Simulation summary

| compound | symmetry | system | functional | remark | result |
|---|---|---|---|---|---|
| alpha-alumina | - | C<sub>O</sub>, charge +2, atom: C with 2 O at 1.54 to 1.60 Å and 3 Al at 2.02 to 2.14 Å, part of the defect | HSE06 ΔSCF on r²SCAN geometries | such values missed their lab check | C 1s BE shift referenced to the carbon-on-aluminum defect with charge +1 -5.28 eV |
| Nb on Mo's site beside N on S's site in free-standing monolayer 2H-MoS2 | - | - | r²SCAN+rVV10 + SOC | such values missed their lab check | acceptor ionization energy (0/-) 0.85 eV; E<sub>c</sub> − ε(0/-) 0.88 eV; ε(0/-1) vs. vacuum -5.27 eV; ε(-/2-) − E<sub>v</sub> 1.90 eV; E<sub>c</sub> − ε(-/2-) -0.17 eV; ε(-1/-2) vs. vacuum -4.23 eV |
| amorphous InGaZnO4 | - | O atom (bonded to 2 In and 1 Ga; 2.96 Å from the defect) at an O vacancy holding one H (charge -1; as H on metal; the missing O was bonded to 3 In and 1 Zn; nearest metals Zn at 1.5 Å, Zn at 1.7 Å, Zn at 1.8 Å, Zn at 2.4 Å and Zn at 3.2 Å) | HSE06 on r²SCAN geometries | such values missed their lab check; a learned potential made the glass; metals trap two of the electrons, and in HSE06 such forms are almost never as stable as charge +1; includes a lasting rearrangement of the glass | C_Q (e²qQ/h) of ¹⁷O 3.43 MHz |
| hexagonal gallium nitride | - | Ru<sub>Ga</sub> | DD-RSH-CAM | a lower state may be missing; a further charge may be stable | lower limit of the stable charge states -1 e |
| clean TiN(100) surface | - | MoCl5 adsorbed on a full inhibitor layer of butylphosphonic acid (bound by BuPO3H2 → PC4H10O3* + ½ H2; 5.6 per nm²), less one molecule per cell,, slab cell with a surface area of 1.78 nm² | transition-state theory on rev-vdW-DF2//r²SCAN+rVV10 | not checked against measurements; each molecule is taken to wait as the bound ion; the adsorbed precursor is ionized, so this holds only at about one per cell; with estimated vibrations | molecular desorption activation energy from the local Arrhenius slope at 400 °C 1.12 eV; base-10 logarithm of the rate constant for desorption of the intact molecule in s⁻¹ at 250 °C 6.1; base-10 logarithm of the rate constant for desorption of the intact molecule in s⁻¹ at 400 °C 8.5; base-10 logarithm of the rate constant for desorption of the intact molecule in s⁻¹ at 550 °C 10.0 |
| the reaction SiCl2* → SiCl* + Cl* on Ni/Si-terminated NiSi(111) precovered with 13.0 Si per nm² | - | 1.16 nm² cell | rev-vdW-DF2 | not checked against measurements | energy of reaction with all species adsorbed separately -0.21 eV |
| aniline adsorbed on hydroxylated anatase TiO2(001), with 4.7 terminal OH per nm² | - | non-dissociative adsorption, θ = 0.78 nm⁻² | r²SCAN+rVV10 | the real surface's reconstruction is left out | adsorption-induced deformation energy of the surface 0.47 eV; adsorbate distortion energy 0.05 eV; interaction term of the adsorption energy, with adsorbate and surface in their deformed geometries -1.59 eV; nonlocal dispersion component of E<sub>ads</sub> -0.43 eV |
| a regular Al-O bond near the interface of Al2O3 on As-terminated In0.5Ga0.5As(001) | - | 1.0 Å into the amorphous Al2O3 from interface 1, the upper As-terminated (001) face of In0.5Ga0.5As against Al2O3, total charge 0, reaction: Al-O + H2O → Al-OH + H-O | r2SCAN | one path at one site in one model; the bonds that change differ from those named; not checked against measurements | E<sub>TS</sub> relative to neutral site + H<sub>2</sub>O(g) 1.32 eV; final-state energy relative to the isolated neutral site and gas-phase H<sub>2</sub>O -1.39 eV |
| an S vacancy near the interface of amorphous SiO2 on monolayer MoS2 | - | 1.5 Å into the monolayer MoS2 from interface 2, at a site bonded to 3 Mo | HISS | one site in one model; a nearby site is lower; the defect moves or rebonds away from this site; not converged with the cell's size; a broken-symmetry spin state; the same calculation in HSE06 missed its lab check | energy separation from the monolayer MoS<sub>2</sub> VBM up to the (0/-1) transition level 1.17 eV; energy separation from the monolayer MoS<sub>2</sub> VBM up to the (-1/-2) transition level 2.07 eV |
| gas-phase dissociative ionization e⁻ + AlMe2(NMe2) → AlMe2 + NMe2⁺ + 2 e⁻ | - | - | PBE0-D3(BJ)//ωB97X-D3(BJ) | not checked against measurements; a ground state's spin is unsure; the ion is taken intact, though it has a lower isomer | 0 K thermochemical threshold energy 12.53 eV |
| the gas-phase dissociation InMe(nBu)⁺ → In(nBu)⁺ + CH3 | - | - | ωB97M-V//ωB97X-D3(BJ) | not checked against measurements | fragmentation energy at 0 K 2.52 eV |
| amorphous In-Ga-Zn oxide (In:Ga:Zn = 1:3:2) | - | Ga atom (bonded to 5 O; 3.48 Å from the defect) at interstitial H (charge -1; as a hydroxyl; nearest metals Zn at 2.4 Å, In at 2.7 Å, In at 2.8 Å, Ga at 2.8 Å and Ga at 3.0 Å) | HSE06 on r²SCAN geometries | such values missed their lab check; a learned potential made the glass; it may ionize in a larger cell; metals trap two of the electrons, and in HSE06 such forms are almost never as stable as charge +1; the sign means little, as η is near 1 | quadrupole interaction constant C_Q of the ⁷¹Ga nucleus -16.0 MHz |
| LaRe<sub>2</sub>Si<sub>2</sub> | #74 | relaxed using the r2SCAN functional, a the shortest axis and c the longest | PBEsol + Boltzmann transport with a constant mean free path | the same calculation in r2SCAN missed its lab check; a component's sign depends on the scattering that is assumed; so anisotropic that a polycrystal's value can lie far from the mean | low-field Hall coefficient R<sub>0</sub> for H ∥ a at T = 295 K -1.65 ×10⁻¹⁰ m³/C; ordinary R<sub>H</sub> at 295 K (H ∥ b, low-field limit, negative if electron-like) 1.28 ×10⁻¹⁰ m³/C; normal Hall coefficient at 295 K in a weak magnetic field parallel to c (negative for n-type conduction) 0.245 ×10⁻¹⁰ m³/C; 295 K ordinary Hall coeff. (low field, avg. over directions, − for electrons, + for holes) -0.042 ×10⁻¹⁰ m³/C |
| initially clean Si(100)-p(2×2) with buckled dimers after adsorption of 6.8 HF molecules per nm² | - | A = 1.18 nm² per surface cell | r²SCAN+rVV10 | a rebuilt layer, which a real surface needn't reach; from a provisional projection | average back-bond ICOHP to Si before surface modification (bonds that stay intact, surface Si that receives 1 added H) -5.35 eV; bond-averaged ICOHP for intact back bonds from surface Si with 1 added H to neighboring Si, after modification -5.51 eV |
| diamond-structure Si (Fd-3m) in which Ga replaces 1.56% of the atoms (N_Ga = 7.7×10²⁰ cm⁻³) | - | neutral dopants in a periodic supercell, undoped r2SCAN lattice parameters, without SOC | LAK on r²SCAN geometries | not checked against measurements | number of free holes contributed by each dopant atom 1 |
| amorphous SiO<sub>2</sub> with a surface OH density of 4.1 nm⁻² | - | etch step (*O)2SiF2 + NH3(g) → (*O)SiF2(NH2) + *OH (NH3 breaking the Si-O back bond; once the site has reacted with 1 HF), Si site with initial bond lengths Si-F 1.57, 1.58 Å and Si-O 1.59, 1.61 Å, breaking the 1.59 Å bond, 1.45 nm² cell | HSE06-D3(BJ)//r²SCAN+rVV10 with a ωB97M-V cluster correction | not checked against measurements; one patch of a glass that a learned potential made; one site of one small amorphous model; other bonds change too; the surface is metastable, as it has a lower form | reaction energy ΔE<sub>r</sub> (product relative to isolated reactants) 0.06 eV |